Calculated properties

compound, symmetry, theory, formation energy [eV/atom]
CaCdO₂, No. 141, r2SCAN, -2.25
K₂MnPdCl₆, No. 11, r2SCAN+U, -1.59
SrCa2Br6, P-31m, optB88-vdW, -2.17
LiAg₄As₂, No. 166, r2SCAN, -0.07
Li₂Lu₂CdTe₅, No. 156, HSE06, -1.25
RbHgBi, P4/nmm, r2SCAN, -0.32
CsKPt2Te4, Cm, r2SCAN+rVV10, -0.69
La₃Mg₄Ag₂, No. 189, PBE, -0.20
CsPtP, No. 14, r2SCAN, -0.73
Sc₄Rh₃Ge₄, No. 12, r2SCAN, -0.99
KNiPt₃O₈, No. 166, r2SCAN+U, -0.95
NaLi₂N₃, No. 47, r2SCAN, -0.26
RaBa2ScS4Cl, I4/mcm, r2SCAN, -2.44
SrB₂O₄, No. 60, r2SCAN, -2.92
MoOBr2, Immm, r2SCAN+U+rVV10, -1.16
Ce₃Fe₂O₉, No. 123, r2SCAN, -2.94